Computed values

When Tl2ScPaSe4 (space group P2/m) is calculated with r2SCAN+rVV10, the Sc–Se nearest-neighbor distance is 2.75 Å, the Pa–Se nearest-neighbor distance is 2.85 Å and the Tl–Se nearest-neighbor distance is 3.23 Å.